Simulation summary

## Im-3m Mo(110) covered by R-3c LaAlO3(10-14) (distorted by relaxation)
r2SCAN+rVV10 results
remark: this method missed its lab check
film material's bulk k-value (static, out-of-plane): 26.4
clamped-ion bulk permittivity of the film material in the film thickness direction: 4.42

## Fm-3m TiN(100) covered by F-43m BN(110)
r2SCAN+rVV10 results
remark: this method missed its lab check
film material's bulk k-value (static, out-of-plane): 6.94
clamped-ion bulk permittivity of the film material in the film thickness direction: 4.47

## P3121 GeO2(10-10) on P-6m2 WC(11-20)
r2SCAN+rVV10 results
remark: this method missed its lab check
film material's bulk k-value (static, out-of-plane): 6.02
clamped-ion bulk permittivity of the film material in the film thickness direction: 2.99

## Pm-3m RuAl(110) covered by P4_12_12 SiO2(001)
r2SCAN+rVV10 results
remark: this method missed its lab check
film material's bulk k-value (static, out-of-plane): 3.85
clamped-ion bulk permittivity of the film material in the film thickness direction: 2.24

## Fm-3m Pt(111) covered by P2_1/c La2SiO5(010), which rearranged
r2SCAN+rVV10 results
remark: this method missed its lab check
film material's bulk k-value (static, out-of-plane): 14.5
clamped-ion bulk permittivity of the film material in the film thickness direction: 3.65

## Fm-3m Ni(110) covered by P-1 HfZrO4(001)
r2SCAN+rVV10 results
remark: this method missed its lab check
film material's bulk k-value (static, out-of-plane): 15.5
clamped-ion bulk permittivity of the film material in the film thickness direction: 4.53

## ML MoS2 covered by R-3m YOF(0001)
r2SCAN+rVV10 results
remark: this method missed its lab check
film material's bulk k-value (static, out-of-plane): 11.3
clamped-ion bulk permittivity of the film material in the film thickness direction: 3.11

## P63mc BeO(10-10) on Fm-3m Pt(100)
r2SCAN+rVV10 results
remark: this method missed its lab check
film material's bulk k-value (static, out-of-plane): 6.71
clamped-ion bulk permittivity of the film material in the film thickness direction: 2.95